Calculated properties

1. BaCuPTe4 (I-4, No. 82): DFT (r2SCAN) formation energy -0.5 eV/atom
2. magnesium zirconium nitride MgZr3N (Pm-3m, No. 221): DFT-PBEsol (remark: without LO-TO splitting) highest zone-center phonon frequency 543 cm-1
3. LaScO2Se (Cmcm, No. 63), uniaxially strained by +2.4% along [100]: hybrid DFT (HSE06) longest distance from La to its first shell of neighbours 2.411 Å, mean transverse strain -0.551 %
4. P4N6O (Pnnm, No. 58): DFT (r2SCAN) theoretical smallest direct gap 5.421 eV